crystal; symmetry; case; theory; remark; computed E_gap [eV]; measured
hexagonal Mg2SeTe; P-6m2; -; HSE06+D3(BJ); -; 1.88; -
hexagonal VSe; P6_3/mmc; -; HSE03; not the ground state; 0.00; -
zincite (ZnO); -; -; DFT-PBE; -; 0.79; band gap = 3.25 eV
orthorhombic Nb4Zn3Al6Si3; Pmm2; -; PW91; -; 0.00; -
InGaTe2; R-3m; (11-20) surface, 8.4 Å film; DFT-PBE; -; 0.00; -
monoclinic Pt4RuIrNi2Si8; Cm; -; DFT (LDA); -; 0.00; -
(010) monoclinic Li2AgBr3 surface; C2/m; 12.0 Å film; PBE0@PBE; -; 4.69; -
(110) zinc-blende AlP surface; -; 9.7 Å film; HSE06@PBE; -; 1.68; bulk AlP (F-43m): band gap = 2.45 eV (300 K)
(001) tetragonal scheelite BiVO4 surface; -; 11.6 Å film; DFT-PBEsol; -; 2.09; -
MgZnSe2; P3m1; (11-20) surface, 4.1 Å film; HSE06@PBE; -; 3.87; -
Rb3Ag2AuC6N6; P-1; -; HSE06@PBE; -; 4.54; -
monoclinic HfZrS4; P2/m; ultrathin sheet, 2 layers; HSE06@PBE; -; 1.96; -